Simulation summary

When Li2AuCd (Fm-3m) is calculated with DFT-PBE, the mean density of states in a window of roughly ±0.4 eV centred on EF is 0.293 states/eV per atom.

When ordered TiPt3Si3.75Ge0.25 (Cm) is calculated with TPSS, the mean density of states in a window of roughly ±0.4 eV centred on EF is 0.489 states/eV per atom.

When hexagonal WC (P-6m2) is calculated with DFT-r2SCAN, the mean density of states in a window of roughly ±0.4 eV centred on EF is 0.146 states/eV per atom.

We ran DFT-PBEsol on a neutral V_Sb center in ordered NiZnSb0.5As0.5 (P4mm) (24-atom cell) and found that its mean density of states in a window of roughly ±0.4 eV centred on EF is 0.473 states/eV per atom.

We ran DFT-PBEsol on a neutral C_Si center (next to 4 Ge) in Si3CGe2 (I-4m2) (30-atom cell) and found that its mean density of states in a window of roughly ±0.4 eV centred on EF is 0.137 states/eV per atom.

We ran PBE+D3(BJ) on a Sb_Se center (site 3 of 3) in ordered PtS0.5Se1.5 (P3m1) (3.7% Sb) (remark: doubtful: the average over energy may be far from the value at the Fermi level itself, and can even change the other way) and found that its mean density of states in a window of roughly ±0.4 eV centred on EF is 0.228 states/eV per atom.

We ran WC on YCoGa5 (P4/mmm) and found that its mean density of states in a window of roughly ±0.4 eV centred on EF is 0.341 states/eV per atom.

When a neutral Ni_Si center (next to 1 Co and 3 Ni) in Co2NiSi6 (P-3m1) (36-atom cell) is calculated with DFT-PBEsol, the mean density of states in a window of roughly ±0.4 eV centred on EF is 0.359 states/eV per atom.

We ran DFT-PBE on the (100) face of IrPtSi2 (Pmn21) (5.3 Å film) and found that its mean density of states in a window of roughly ±0.4 eV centred on EF is 0.428 states/eV per atom.

When A15 Nb3Pt is calculated with DFT-PBEsol (remark: doubtful), the mean density of states in a window of roughly ±0.4 eV centred on EF is 1.040 states/eV per atom.

We ran rev-vdW-DF2 on a neutral V_Se center in SnWS2TeSe (P3m1) (24-atom cell) and found that its mean density of states in a window of roughly ±0.4 eV centred on EF is 0.286 states/eV per atom.

We ran DFT-PBEsol on a P_Ge center (next to 2 Ge and 2 Sn) in ordered Sn0.5Ge0.5 (Pm) (6.25% P) and found that its mean density of states in a window of roughly ±0.4 eV centred on EF is 0.133 states/eV per atom.

We ran DFT-r2SCAN on TaV4Mo (F-43m) (remark: doubtful: the average over energy may be far from the value at the Fermi level itself, and can even change the other way) and found that its mean density of states in a window of roughly ±0.4 eV centred on EF is 0.582 states/eV per atom.

When ordered ScGe2In0.5Ga0.5Te5 (P3m1) is calculated with DFT (LDA), the mean density of states in a window of roughly ±0.4 eV centred on EF is 0.359 states/eV per atom.

We ran DFT-r2SCAN on La substituting for Y in YRh2 (Fd-3m) (12.5% La) and found that its mean density of states in a window of roughly ±0.4 eV centred on EF is 0.665 states/eV per atom.

When HfWN2 (Pmm2) is calculated with optB88-vdW, the mean density of states in a window of roughly ±0.4 eV centred on EF is 0.069 states/eV per atom.

We ran DFT-PBEsol on Sn3PbSi4C5Ge3 (Pm) and found that its mean density of states in a window of roughly ±0.4 eV centred on EF is 0.194 states/eV per atom and its Sn4Si4C5Ge3–Pb4Si4C5Ge3 mixing energy (Pm endmembers as reference) is -20.60 meV atom⁻¹.

When a C_N center in WN (P63mc) (1 in 18) is calculated with DFT-r2SCAN, the mean density of states in a window of roughly ±0.4 eV centred on EF is 0.623 states/eV per atom.

We ran DFT-PBE on a neutral V_N center in Ti4Cr2CN (P-3m1) (32-atom cell) and found that its mean density of states in a window of roughly ±0.4 eV centred on EF is 0.823 states/eV per atom, its near-EF spin polarization is 6.65 %, its net μ_spin per cell is 15.74 μ_B and its largest local magnetic moment (spin contribution) is 2.227 μ_B.

We ran DFT (LDA) on CoNiO3 (R-3) and found that its mean density of states in a window of roughly ±0.4 eV centred on EF is 0.620 states/eV per atom, its near-EF spin polarization is 24.68 % and its largest local magnetic moment (spin contribution) is 0.632 μ_B.

When a neutral Ge_Si center (site 2 of 3) in ordered Ge0.125Si0.875 (R3) (32-atom cell) is calculated with DFT-PBEsol, the mean density of states in a window of roughly ±0.4 eV centred on EF is 0.144 states/eV per atom.

We ran DFT-PBEsol on a neutral C vacancy (next to 3 Ta and 3 Zr) in ZrTa2C3 (P-3m1) (24-atom cell) and found that its mean density of states in a window of roughly ±0.4 eV centred on EF is 0.309 states/eV per atom.

When a neutral V_Au center in Au2Bi (Fd-3m) (24-atom cell) is calculated with optB86b-vdW (remark: doubtful), the mean density of states in a window of roughly ±0.4 eV centred on EF is 0.288 states/eV per atom.

We ran DFT-r2SCAN on a Sb_P center (site 2 of 3) in ordered Ta0.5Nb0.5Mo2P3 (Cm) (1 in 12) and found that its mean density of states in a window of roughly ±0.4 eV centred on EF is 0.423 states/eV per atom.

When YNiAl (P31m) is calculated with DFT-r2SCAN, the mean density of states in a window of roughly ±0.4 eV centred on EF is 0.680 states/eV per atom.

When CoAuCu2Sn4 (P3m1) is calculated with DFT-r2SCAN, the mean density of states in a window of roughly ±0.4 eV centred on EF is 0.439 states/eV per atom.

We ran DFT-PBEsol on a Mo_Nb center in TiNbC2 (R-3m) (1 in 7) and found that its mean density of states in a window of roughly ±0.4 eV centred on EF is 0.329 states/eV per atom.

We ran DFT-r2SCAN on ScNi6C2S2 (Pm) and found that its mean density of states in a window of roughly ±0.4 eV centred on EF is 0.514 states/eV per atom.

When a neutral Pt vacancy in Janus PtSSe (P3m1) (27-atom cell) is calculated with PBE+D3(BJ) (remark: doubtful), the mean density of states in a window of roughly ±0.4 eV centred on EF is 0.261 states/eV per atom.

We ran DFT-PBEsol on a neutral V_Ge center (site 2 of 2) in G-phase Ti6Ni16Ge7 (29-atom cell) and found that its mean density of states in a window of roughly ±0.4 eV centred on EF is 0.742 states/eV per atom.

We ran r²SCAN+D3(BJ) on a P_Se center (site 5 of 8) in ordered Hf0.25Zr0.25Ti0.5Se2 (P3m1) (4.17% P) and found that its mean density of states in a window of roughly ±0.4 eV centred on EF is 0.191 states/eV per atom.

When SrAuSi3 (I4mm) is calculated with DFT-r2SCAN, the mean density of states in a window of roughly ±0.4 eV centred on EF is 0.261 states/eV per atom.